First-principles data

- zinc-blende HgSe (F-43m), -0.75% biaxial strain in the (001) plane: r²SCAN lowest zone-center optical phonon frequency (negative if imaginary) 115.3 cm^-1
- GeS (R3m): r²SCAN (remark: doubtful: it relaxed to a cell whose proportions differ from the given one's by over 8%) lowest zone-center optical phonon frequency (negative if imaginary) 170.1 cm^-1
- zinc-blende ZnO, -3% biaxial strain in the (110) plane: WC lowest zone-center optical phonon frequency (negative if imaginary) 394.7 cm^-1
- AlPd$_5$I$_2$, 2D slab, +0.75% uniaxial strain in its plane, at right angles to a shortest lattice vector: PBEsol lowest zone-center optical phonon frequency (negative if imaginary) 59.78 cm^-1
- tetragonal BaTiO3 (P4mm): r²SCAN lowest zone-center optical phonon frequency (negative if imaginary) -128.2 cm^-1, average high-frequency dielectric constant 5.459, mean long-wavelength refractive index 2.336, Δn (n$_e$ − n$_o$) -0.151; vs experiment: electronic permittivity = 5.76 (approximate, square of visible refractive index 2.4), refractive index = 2.4 (perovskite), size of the birefringence = 0.055 (tetragonal, single crystal, 298 K, negative, n_c - n_a = -0.055)
- GaTlPAs (Pmm2), +1.5% biaxial strain in the (001) plane, other dimensions held: MACE-MPA-0 (machine-learned potential) lowest zone-center optical phonon frequency (negative if imaginary) 49.92 cm^-1
- fluorite-type CoSi$_2$ (Fm$\bar{3}$m), +1.2% biaxial strain in the (001) plane: r²SCAN lowest zone-center optical phonon frequency (negative if imaginary) 323.9 cm^-1
- CdMgPI (P3m1), +0.5% biaxial strain in the (0001) plane: PET-OMAD-S+D3(BJ) (machine-learned potential) lowest zone-center optical phonon frequency (negative if imaginary) 33.14 cm^-1
- WMgCd$_2$O$_6$ (I4/m): PET-MAD-S 1.6 (machine-learned potential) lowest zone-center optical phonon frequency (negative if imaginary) -189.8 cm^-1
- IrPt2NiSi4 (Pm): MACE-MPA-0 (machine-learned potential) lowest zone-center optical phonon frequency (negative if imaginary) 60.04 cm^-1
- ordered Ga$_{0.75}$In$_{0.25}$Sb (Cm): MACE-MPA-0 (machine-learned potential) lowest zone-center optical phonon frequency (negative if imaginary) 42.70 cm^-1
- Se (P3$_1$21), +2.4% biaxial strain in the (0001) plane: PBE+D3(BJ) lowest zone-center optical phonon frequency (negative if imaginary) 121.4 cm^-1